- In2AlN2Sb [P3m1, #156]: SCAN (remark: doubtful) mean density of states in a window of roughly ±0.2 eV centred on EF 0.177 states/eV per atom
- Na3Sb [Pmm2, #25], 1 GPa: LDA (remark: doubtful) mean density of states in a window of roughly ±0.2 eV centred on EF 0.202 states/eV per atom, average Fermi velocity 7.232 10⁵ m/s
- C15 ScIr2 [Fd-3m, #227]: r²SCAN mean density of states in a window of roughly ±0.2 eV centred on EF 0.627 states/eV per atom
- α-ZrSi [Pnma]: r²SCAN mean density of states in a window of roughly ±0.2 eV centred on EF 0.218 states/eV per atom
- ordered HgS0.5Se0.5 [Amm2, #38], 1 GPa: rVV10 mean density of states in a window of roughly ±0.2 eV centred on EF 0.394 states/eV per atom, average Fermi velocity 5.503 10⁵ m/s
- Li3AuCl4 [I4/mmm, #139]: GGA-PBEsol mean density of states in a window of roughly ±0.2 eV centred on EF 0.087 states/eV per atom
- YRe2SiC [Cmcm, #63], +1.5% axial strain in the [001] direction: r²SCAN mean density of states in a window of roughly ±0.2 eV centred on EF 0.453 states/eV per atom, strain energy per atom 2.472 meV per atom, uniaxial tensile stress (negative in compression) 3.333 GPa
- MnFeCoIn [F-43m]: GGA-PBEsol mean density of states in a window of roughly ±0.2 eV centred on EF 1.264 states/eV per atom, average Fermi velocity 1.762 10⁵ m/s, spin polarization near the Fermi level -22.47 %, maximum local spin moment 2.484 Bohr magnetons